Calculated properties

Ti7Ge (Pm-3) by PET-OMat-S (machine-learned potential) (remark: without LO-TO splitting) => highest zone-center phonon frequency 295 cm⁻¹
AgAuIn2S4 (I-4) by revPBE0 => volume 24.9 Å³ per atom